Computed values

Calculations on a surface Co atom (bonded to 9 Co, and to Ga of the adsorbate; level with the adsorbate-free surface's top heavy atom; one of 3 alike) beside reacted GaCl3 (split into ClGa (on Co) and 2 × Cl (on Co)) on bare Co(0001) (coverage 1.19 per nm²) with PBEsol ΔSCF on r2SCAN+rVV10 geometries (remark: its lab check passed, but had no case like this; other products may be lower; about the mean of a spin-split line) yield a core-level Co 2p3/2 binding-energy shift (relative to the substrate's own line) of -0.17 eV.
With ωB97X-D3(BJ), we obtain for gaseous MnCp(CO)2(CNMe) (name: dicarbonyl(cyclopentadienyl)(methyl isocyanide)manganese) a zero-point energy of 4.140 eV.